r2SCAN+rVV10 predicts that CoPt4Ni4 in I4/mmm has a D(E) averaged from about 0.2 eV below to about 0.2 eV above E$_F$ of 0.989 states/eV per atom, a spin polarisation near the Fermi level of -63.85 % and a highest spin magnetic moment among all atomic sites of 2.148 μB.
r2SCAN-L predicts that intermetallic TiMo in Pmmn has a D(E) averaged from about 0.2 eV below to about 0.2 eV above E$_F$ of 0.956 states/eV per atom.
r2SCAN meta-GGA predicts that the (100) surface of Ag3CuIn in Pnma (3.5 Å film) has a surface energy of 1.0 J/m2.
SevenNet-l3i5 (machine-learned potential) gives a (001) slab of rock-salt ScAs (16.2 Å slab) a surface energy of 0.6 J/m2.